Task: estimate the HSE06 result for wurtzite AlN with Ca on 8.33% of the cation sites and Zr on 8.33% of the cation sites (stress-free, one quasi-random Al40Ca4Zr4N48 cell, single domain) (remark: not checked against measurements).
Answer: piezoelectric constant e33 1.75 C/m², piezoelectric constant e31 -0.64 C/m², piezoelectric constant e15 -0.35 C/m² and piezoelectric constant e31,f of a clamped film -1.36 C/m²

Task: estimate the r2SCAN+rVV10 result for Pca2_1 ZrO2:(La,Al) with 3.12% La and 3.12% Al on the cation sublattice and 1.56% charge-compensating V_O on the O sublattice (stress-free, one Zr30LaAlO63 SQS, monodomain, 1 = long axis, 3 = polarization direction with fluorite as the nonpolar reference) (remark: not checked against measurements).
Answer: piezoelectric constant e33 -1.81 C/m², piezoelectric constant e31 -1.45 C/m², piezoelectric constant e32 -2.02 C/m², piezoelectric constant e15 -0.20 C/m² and piezoelectric constant e24 0.59 C/m²

Q: What does r2SCAN give for wurtzite AlN with In on 16.7% of the cation sites ((0001) film at +1% biaxial strain, one quasi-random Al40In8N48 cell, single domain) (remark: not checked against measurements)?
A: The piezoelectric constant e33 is 1.50 C/m², the piezoelectric constant e31 is -0.51 C/m², the piezoelectric constant e15 is -0.27 C/m² and the piezoelectric constant e31,f of a clamped film is -0.97 C/m².

Q: What does LDA give for Pca2₁ Hf0.5Zr0.5O2 with 12.5% Sc on cation sites, compensated by vacancies on 3.12% of O sites ((001) layer strained biaxially by -2%, random alloy modelled by a single Hf14Zr14Sc4O62 SQS, no domain walls, long axis as 1 and polarization direction as 3, fluorite taken as the nonpolar reference) (remark: not checked against measurements; the polar phase is strongly distorted; functionals disagree widely)?
A: The piezoelectric constant e33 is 0.76 C/m².